Computed values

transition-state theory on optB88-vdW//r2SCAN+rVV10 run on clean TiN(100), reaction RuO4 → RuO3* + O* at a full inhibitor layer of benzenethiol (bound by PhSH → C6H5S* + ½ H2; 2.8 per nm²), less one molecule per cell,, in-plane cell area 1.78 nm², pressure of the gas 10 Pa (remark: not checked against measurements; from a constrained structure, not a true saddle; the inhibitors move aside, over an unknown barrier; with estimated vibrations) finished: log10 of the reactive sticking coefficient at 250 °C = 0.0
transition-state theory on rev-vdW-DF2//r2SCAN+rVV10 run on bare Mo(110), reaction MoCl5 → MoCl4* + Cl* at a full inhibitor layer of thiophene (bound by thiophene → C4H4S*; 2.6 per nm²), less one molecule per cell,, 1.54 nm² cell, gas at 10 Pa (remark: not checked against measurements; an upper limit; with estimated vibrations) finished: log10 of the reactive sticking coefficient at 400 °C = 0.0
transition-state theory on r2SCAN+rVV10 run on bare W(110), reaction Mo(CO)6 → Mo(CO)5* + CO* at a full inhibitor layer of 1-hexyne (bound by BuCCH → C6H9* + ½ H2; 5.4 per nm²), less one molecule per cell,, 1.48 nm² cell, gas at 10 Pa (remark: not checked against measurements; a structure isn't fully relaxed; an upper limit; from a constrained structure, not a true saddle; other bonds change too; the top may be a constrained point on the way into the layer; the true top may be higher; with estimated vibrations) finished: log10 of the reactive sticking coefficient at 250 °C = -20.0